Formula; Space group; Method; Remark; Alloy formation enthalpy from the P-3m1 parent compounds BaMg2As2 and SrMg2As2 [meV atom⁻¹]
BaSrMg4As4; C2/m; vdW-DF3-opt1; doubtful: it includes the strain energy of another functional's geometry; 5.879